Task: estimate the r2SCAN result for HfIn$_{3}$Mg$_{2}$ (Cmmm, No. 65).
Answer: unscreened free-carrier plasma energy ħω_p 4.45 eV, lowest bare plasma energy over all polarisations 4.08 eV, lowest plasmon energy 12.44 eV, localised surface plasmon Q factor (−ε$_{1}$/ε$_{2}$) for 633 nm light 0.10, solar absorptivity of the opaque material 38 % and T$_{lum}$ (film thickness 10 nm) 15 %

Task: estimate the r2SCAN result for ordered HfGa$_{0.5}$Al$_{2.5}$ (Pbam, No. 55).
Answer: unscreened free-carrier plasma energy ħω_p 6.77 eV, lowest bare plasma energy over all polarisations 6.58 eV, lowest plasmon energy 16.43 eV, localised surface plasmon Q factor (−ε$_{1}$/ε$_{2}$) for 633 nm light 0.25, solar absorptivity of the opaque material 33 % and T$_{lum}$ (film thickness 10 nm) 31 %